First-principles data

compound	method	remark	Allen-Feldman thermal conductivity at 300 K [W/(m K)]	thermal diffusivity at 300 K [mm²/s]
amorphous Si–Mg–O (28.6 at.% Si, 7.1 at.% Mg and 64.3 at.% O)	r2SCAN+rVV10	a learned potential made the glass; this method failed its lab check; its conductivities tend to be low	0.943	0.517
amorphous La–Zr–Ta–O (19.1 at.% La, 14.4 at.% Zr, 2.5 at.% Ta and 63.9 at.% O)	r2SCAN+rVV10	a learned potential made the glass; this method failed its lab check; its conductivities tend to be low	0.787	0.350
amorphous Si–Mg–O–N (24.8 at.% Si, 19.5 at.% Mg, 29 at.% O and 26.7 at.% N)	r2SCAN+rVV10	a learned potential made the glass; this method failed its lab check; its conductivities tend to be low	1.22	0.543
amorphous Si–Mg–La–O–N (21.5 at.% Si, 15.9 at.% Mg, 3.3 at.% La, 50.5 at.% O and 8.9 at.% N)	r2SCAN+rVV10	a learned potential made the glass; this method failed its lab check; its conductivities tend to be low	0.982	0.447
amorphous Ta–Ga–O (18.8 at.% Ta, 13.6 at.% Ga and 67.5 at.% O)	r2SCAN+rVV10	a learned potential made the glass; this method failed its lab check; its conductivities tend to be low	0.672	0.296
amorphous Si79Sr16Mg5 oxynitride with 54% N	r2SCAN+rVV10	a learned potential made the glass; this method failed its lab check; its conductivities tend to be low	0.942	0.489